R-3m RbYS2(11-20) on Ia-3 Gd2O3(110) was studied in r²SCAN+rVV10, where its work of separation equals 0.988 J/m^2, its shortest film–substrate distance equals 2.15 angstrom and its interface dipole potential step ΔV equals 0.672 eV.
F-43m GaSb(110) on Ia-3 Y2O3(110) was studied in r²SCAN+rVV10 with HSE06 band edges, where its valence band discontinuity ΔE_v (positive if higher in the film) equals 2.74 eV and its conduction band discontinuity ΔE_c (positive if higher in the film) equals -2.33 eV.
Within r²SCAN+rVV10 with HSE06 band edges, a film of SrBr2(001) on ZnTe(100) is found to have a valence band discontinuity ΔE_v (positive if higher in the film) of -2.42 eV and a conduction band discontinuity ΔE_c (positive if higher in the film) of 1.05 eV.
a film of SnSb2Te4(0001) on cubic GeTe(111) was studied in r²SCAN+rVV10 with HSE06 band edges, where its valence band discontinuity ΔE_v (positive if higher in the film) equals -0.336 eV and its conduction band discontinuity ΔE_c (positive if higher in the film) equals -0.399 eV.
Within r²SCAN+rVV10, 1L-SnS2/1L-In2Se3-oct is found to have an E_bind of 12.3 meV/Å², an interlayer distance of 3.45 angstrom and a potential step due to the interface dipole of -0.0308 eV.
InP(110) covered by Al(110) was studied in r²SCAN+rVV10, where its shortest film–substrate distance equals 2.35 angstrom and its interface dipole potential step ΔV equals -0.444 eV.
Within r²SCAN+rVV10, P-3m1 CaCd2Sb2(0001) on F-43m GaAs(111)B is found to have a work of separation of 1.11 J/m^2, a shortest film–substrate distance of 2.63 angstrom and an interface dipole potential step ΔV of -0.808 eV.
BiCuOTe (P4/nmm) was studied in PBEsol, where its cell volume per atom equals 19.0 Å3/atom.